Neutral Va_Sn in La4Ga3Sn in Pmm2 (cell size N_atoms = 32) was studied in HSE06, where its DOS within ~0.4 eV of EF equals 0.810 states/eV per atom.

Within PBEsol, Mo substituting for Nb in Ta6Nb2CN3 in P2/m (1 in 4) is found to have a DOS within ~0.4 eV of EF of 0.387 states/eV per atom.

Neutral Va_Rh (site 1 of 2) in Rh2Pt in Pnma (cell size N_atoms = 24) was studied in r2SCAN, where its DOS within ~0.4 eV of EF equals 1.470 states/eV per atom.

Within r2SCAN+rVV10, Zn substituting for Ga in Fe4CoGa in P4/mmm (1 in 4) is found to have a DOS within ~0.4 eV of EF of 0.598 states/eV per atom, a spin polarization around the Fermi energy of -50.34 % and a largest local magnetic moment (spin contribution) of 2.900 Bohr magnetons.

Within r2SCAN, neutral B_i in Zr10Ga6C in P-31m (cell size N_atoms = 34) is found to have a DOS within ~0.4 eV of EF of 0.712 states/eV per atom.

As_Si (site 2 of 2) in Mg2Si in P-62m (1/18 substitution) was studied in LDA, where its DOS within ~0.4 eV of EF equals 0.237 states/eV per atom.

Within r2SCAN, neutral Va_Ti (next to 8 Ge and 4 Ti) in HfTi3Ge4 in Pmmm (cell size N_atoms = 32) is found to have a DOS within ~0.4 eV of EF of 0.535 states/eV per atom.

Y2Ge5 in Pmmn was studied in HSE06, where its DOS within ~0.4 eV of EF equals 0.321 states/eV per atom.